First-principles data

Formula; Space group; Case; Functional; Remark; Result; measured
monoclinic Hf₅MoN₆; C2/m; neutral vacancy on the Hf sublattice (VHf); r2SCAN; -; change of the net moment by a vacancy 0.00 μB; -
ScTi2N3; Immm; (103) surface; r2SCAN; -; work function 2.46 eV; -
orthorhombic TiCu₆Zn; Pmm2; -; r2SCAN+rVV10; -; "density 8.45 g/cm³; energy above competing phases 50 meV/atom; cohesive energy 3.97 eV/atom; states at Fermi level 0.36 per eV per atom"; -
Sr16Sc31SbO64; Cm; -; r2SCAN; -; magnetic moment 0.00 μB/atom; -
monoclinic YZr₅N₄; C2/m; Ga interstitial defect (Gaᵢ); r2SCAN; -; "binding energy of one added Ga atom -1.00 eV; volume that one added Ga atom takes up 17.4 Å³; change of the cell's net moment with one Ga atom added 0.00 μB"; -
orthorhombic Sm₃GaO₆; Cmc2₁; -; a search for hops corrected in HSE06 (with a learned potential, which alone relaxed some or all structures); -; migration barrier for interstitial Cu along the easiest path, by HSE06 0.554 eV; -
orthorhombic ScZrGe₄; Amm2; -; r2SCAN; -; volume 18.3 Å³/atom; -
monoclinic Cu₂ZnSiSe₃S; Cm; -; HSE06; -; calculated band gap 1.78 eV; -
monoclinic YTa₃N₆; P2₁/m; Li interstitial defect (Liᵢ); a hydrogen-like model (on r2SCAN's band mass); a hydrogen-like estimate; "defect's donor level, below the conduction-band bottom 0.00 eV; defect's deepest level, from the nearer band edge 0.00 eV"; -
Co2VAl; Fm-3m; (110) surface; r2SCAN; -; surface energy 2.68 J/m2; -
C15 ZrMo2; Fd-3m; -; r2SCAN; -; "density 8.60 g/cm³; energy above competing phases -106 meV/atom; cohesive energy 5.77 eV/atom; states at Fermi level 0.50 per eV per atom"; density = 8605 kg/m³, or 8.605 g/cm³ (C15 Laves, polycrystal, X-ray density)
Sr23BeHf4O32; Cm; -; r2SCAN0; -; volume 17.1 Å³/atom; -
monoclinic Be₂Sn₂As₃P; C2; element: Sn; r2SCAN, calibrated; -; isomer shift of ¹¹⁹Sn 1.76 mm/s; -
VIr2; P4/mmm; -; r2SCAN; -; bulk modulus 323 GPa; -
tetragonal LaCuSbO; P4/nmm; neutral vacancy on the O sublattice (VO); r2SCAN; -; change of the net moment by a vacancy 0.00 μB; -
monoclinic Li₅Ni₂Fe₅O₁₂; Cm; -; r2SCAN+U; -; "shear modulus 98 GPa; Young's modulus 242 GPa"; -
cubic Ag₃Sn₃Ge₂P₆; I4̄3m; (3 1 0) face; r2SCAN; perhaps lowered by a distortion; surface energy 0.78 J/m2; -
stannite copper cadmium germanium selenide; I4̄2m; -; r2SCAN+rVV10; -; magnetic moment 0.00 μB/atom; -
trigonal SrAl₂Si₂; P3̄m1; -; r2SCAN; -; formation energy -0.36 eV/atom; -
rhombohedral CaIn₂Se₄; R3̄m; -; r2SCAN+rVV10; -; formation energy -1.11 eV/atom; -
monoclinic RbAg₃Te₂; C2/m; -; HSE06; -; calculated least direct gap 1.01 eV; -
Cd12Zn3NiTe16; Fmm2; -; r2SCAN+rVV10; -; "largest atomic moment 1.32 μB; magnetisation 0.00 T; lead of parallel spins over the best other order -8 meV per magnetic atom"; -
D0a TiCu₃; -; (0 2 1) face; the study of adsorption in BEEF-vdW (on RPBE's structures); -; spread of the adsorption energy of S over BEEF-vdW's ensemble 0.19 eV; -
rhombohedral Li₂Cd₃O₄; R3̄m; -; r2SCAN; -; volume 11.4 Å³/atom; -
orthorhombic Mn₅FeCo₆; Cmmm; -; r2SCAN; 31% if the elements aren't told apart; share of the equilibrium shape on its main form of face 18 %; -
cubic Fe₁₁Si₅; Pm3̄m; -; r2SCAN; -; bulk modulus 230 GPa; -
AgZn2AlTe4; I-42m; -; r2SCAN+rVV10; -; "elongation of the equilibrium shape 1; flatness of the equilibrium shape 1.023; share of the equilibrium shape on its main form of face 52 %; mean surface energy of the equilibrium shape 0.45 J/m²; formation energy of a 5 nm particle -0.353 eV per atom; sphericity of the equilibrium shape 0.93"; -
triclinic MnTi₇F₂₄; P1̄; -; r2SCAN+U; the magnetic order is undecided; "largest atomic moment 4.23 μB; magnetisation 0.28 T; lead of parallel spins over the best other order 4 meV per magnetic atom"; -
orthorhombic Ag₂CdSiSe₄; Pmn2₁; -; r2SCAN; -; volume 25.6 Å³/atom; -
cubic Ba₃Rh₄Sn₄; I4̄3m; (1 1 0) face; r2SCAN; -; surface energy 0.85 J/m2; -
tetragonal ordered Mg₀.₅Zn₀.₅S; P4̄m2; neutral vacancy on the Mg sublattice (VMg); r2SCAN; -; change of the net moment by a vacancy 0.00 μB; -
monoclinic Cs₃SbI; C2/m; -; r2SCAN+rVV10; -; bulk modulus 11 GPa; -